ωB97M-V//r2SCAN+rVV10 predicts that tetraisopropoxohafnium adsorbed on amorphous SiO₂ with a methylated surface, used as a model of SiOCH, having 2.8 Si-CH₃ and 1.4 OH per square nanometer (1.45 nm² surface unit cell) (remark: not checked against measurements; one patch of a glass that a learned potential made; the slab may have a lower form) has a molecular adsorption energy (negative if bound) of -1.57 eV.